Simulation summary

Mn3Pt in #194 was studied in PBEsol+DMFT, where its long-time d-shell moment in the paramagnet (maximum over sites) equals 0.254 μB, its largest instantaneous d-shell magnetic moment equals 2.072 μB and its QP mass enhancement equals 1.439.
Within HSE06 hybrid DFT, La2CoPtC in P4/mmm is found to have an elastic stiffness coefficient c33 of 319.6 GPa, an elastic stiffness coefficient c44 of 13.96 GPa, a Poisson's ratio (Voigt–Reuss–Hill average) of 0.347, a longitudinal acoustic velocity (polycrystalline average) of 4.222 km/s, a vt (polycrystal) of 2.045 km/s and a θD from the mean sound velocity of 251.7 K.